Simulation summary

r2SCAN+rVV10 run on α-cristobalite SiO2(101) with 4.9 single silanols per nm², band of the torsion of OH bonded to Mo (the lower in wavenumber of 2 such; one mode per cell) at the reacting site after the step O-MoCl3(OH)* + H2O → O-MoCl2(OH)2* + HCl (earlier: MoCl5 binds at O-H and loses Cl as HCl, then H2O replaces the grafted group's Cl with OH, releasing HCl), 1.6 nm² cell (remark: not checked against measurements; the product may have lower forms) finished: infrared intensity per cell for polarization perpendicular to the surface = 47 km/mol